* polar o-phase (Pca21) Hf0.5Zr0.5O2 (001) film with 6 layers of metal ions and vacuum on both sides, polar axis c, Hf and Zr in alternate planes, with 2 × (OH⁻ added on the positive face and H⁺ added on the negative face) per 26 Å² cell, faces named by its polarization as cut: LDA on r2SCAN+rVV10 geometries (remark: not checked against measurements; the film left that phase as it relaxed, and what it became depends on the search; rough, as the bare film leaves this phase) energy change from the bare film (per pair of charges put on the faces, taking up H2O, negative if favorable) -2.792 eV
* freestanding HfO2 membrane with (110) faces and 6 cation layers, derived from the tetragonal P42/nmc polymorph, Miller indices referred to a 3.6 × 3.6 × 5.2 Å cell, 1 HCl adsorbed per 26 Å² surface cell on each side: one-shot HSE06 on r2SCAN+rVV10 orbitals and geometries (remark: not checked against measurements; the film left that phase as it relaxed, and what it became depends on the search; the bare film was held to its symmetry) energy change from the bare film (per HCl taken up, negative if favorable) -3.037 eV
* polar o-phase (Pca21) ZrO2 (001) film with 6 layers of metal ions and vacuum on both sides, c as the polar axis, 1×2 slab, 1 O²⁻ removed from the negative side and placed on the positive side in each 53 Å² cell: HSE06 on r2SCAN+rVV10 geometries (remark: not checked against measurements; rough, as the bare film leaves this phase) energy change from the bare film (per pair of charges put on the faces, negative if favorable) 1.948 eV